Calculated properties

crystal, symmetry, system, functional, remark, result
RuSi, Pm-3m, "in biaxial tension in (100), equal strains in the plane, free along its normal", r2SCAN, past the first instability in r2SCAN, strain normal to the plane (at 8% biaxial strain) -3.2 %; strain normal to the plane (at 10% biaxial strain) -3.9 %; strain normal to the plane (at 12% biaxial strain) -4.6 %; strain normal to the plane (at 14% biaxial strain) -5.7 %; strain normal to the plane (at 16% biaxial strain) -7.5 %
"Nd:ZrO2 in the antipolar Pbca phase, 6.25 cation% Nd, with compensating V_O on 1.56% of O sites", -, "clamped to the polar phase's (111) plane at +2% biaxial strain, in its own lowest orientation, one quasi-random Zr30Nd2O63 cell", r²SCAN+rVV10, -, volume per cation site 34.97 Å³; mean in-plane stress (positive if tensile) 6.4 GPa
gaseous NiO2, -, name: nickel dioxide, binary-encounter-Bethe (BEB) theory on G0W0 levels//ωB97X-D3(BJ), not checked against measurements; a ground state's spin is unsure, "electron-impact ionization rate coefficient (Maxwellian electrons, kT = 2 eV) 8e-17 m³/s; electron-impact ionization rate coefficient (Maxwellian electrons, kT = 3 eV) 8.3e-16 m³/s; electron-impact ionization rate coefficient (Maxwellian electrons, kT = 5 eV) 6.4e-15 m³/s; electron-impact ionization rate coefficient (Maxwellian electrons, kT = 10 eV) 3.7e-14 m³/s"
MgO, -, "point defect H_i, net spin 0 μB at charge +1 and 1 μB at charge 0", HISS, one charge is never the lowest (negative U), mass-weighted displacement ΔQ between the charge states (+1/0) 2.27 amu^½ Å; largest displacement of an atom between the charge states (+1/0) 0.86 Å